Simulation summary

Formula, Symmetry, Theory, V/N [Å^3/atom]
Ta-Ag-Al compound TaAgAl2, "P4/mmm, tetragonal", DFT (r2SCAN), 16.4